First-principles data

hydroxyl-covered anatase TiO$_2$(001) with a terminal OH density of 4.7 × 10¹⁴ cm⁻², surface Ti atom (bonded to 5 O, and to O of the adsorbate; 1.3 Å below the adsorbate-free surface's top heavy atom) beside the adsorbed product of the step O-TiI3* + H2O → O-TiI2(OH)* + HI (earlier: TiI4 binds at O-H and loses I as HI), at a coverage of 0.78/nm² by r²SCAN+rVV10 (remark: the real surface's full reconstruction is left out; the product may have lower forms) => shortest bond length Ti-O 1.77 Å, longest bond length Ti-O 2.07 Å, bond length Ti-O (to the adsorbate) 2.02 Å